Simulation summary

With DFT-r2SCAN, we obtain for Ni2RuRe3O12 (Cmmm) a ΔHf of -1.51 eV atom⁻¹.
With r²SCAN+rVV10, we obtain for Al2TeSe2 (I41md) a computed electronic band gap of 2.87 eV.
Calculations on the (10-12) hexagonal Laves phase zirconium dialuminide surface with DFT-r2SCAN yield a workfunction of 3.73 eV.
With DFT-r2SCAN, we obtain for tetragonal Ta41Si23 (P422, No. 89) an atomic volume of 15.9 Å^3/atom.
With RPBE, we obtain for triclinic Sr15LaAcHf15O48 (P1, No. 1) (compare: mixture) a volume V from the Hammer–Hansen–Nørskov functional (RPBE) of 14.59 Å^3/atom and an energy of formation E_f at the RPBE level of -3.137 eV atom⁻¹.
Calculations on KGaOS (Cmcm) with r²SCAN+rVV10 yield a magnetic moment per atom of 0.00 Bohr magnetons per atom.
Calculations on orthorhombic cadmium pyroantimonate (Cd2Sb2O7) (Imma, No. 74) with r²SCAN+rVV10 yield an atomic volume of 12.3 Å^3/atom.
With r²SCAN+rVV10, we obtain for orthorhombic silicon ditelluride (SiTe2) (Ibam, No. 72) a density of 4.54 g/cm3, a signed distance to the hull of all other phases (positive above) of 32 meV/atom and a cohesive energy of 3.33 eV atom⁻¹. Experiment gives SiTe2 (CdI2 type, P-3m1) a density of 4.39 g/cm³ (pycnometry).
With HSEsol, we obtain for Ca2La2NiO7 (Pc) an atomic volume of 12.5 Å^3/atom.
Calculations on trigonal Ga2Ta3W3N9 (P31m, No. 157) with DFT-r2SCAN yield a magnetic moment per atom of 0.00 Bohr magnetons per atom.
With r²SCAN+rVV10, we obtain for Cs2PdTe2 (Pmmn) a magnetic moment per atom of 0.00 Bohr magnetons per atom.
Calculations on Cs2Ca2HfNb2O10 (P21/c) with DFT-r2SCAN yield a density of 5.64 g/cm3, a signed distance to the hull of all other phases (positive above) of 11 meV/atom and a cohesive energy of 6.19 eV atom⁻¹.
With r²SCAN+U, we obtain for Mg3Mo7O24 (R-3c) a G-modulus of 22 GPa and a modulus of elasticity of 55 GPa.
Calculations on the (1 1 1) D03 Fe3Ge surface with DFT-r2SCAN yield a surface formation energy of 1.91 J/m².
With DFT-r2SCAN, we obtain for the (101) surface of In3SbS6 (P21/m) an ionization potential of 5.60 eV.
Calculations on tetragonal SrRh (I41/amd, No. 141) with DFT-r2SCAN (remark: the magnetic order is undecided) yield a largest local moment of 0.31 μ_B, a magnetization of 0.06 T, a modulus of the electron spin polarization P(EF) of 16 % and an E(lowest non-FM order) − E(FM) of 1 meV per magnetic atom.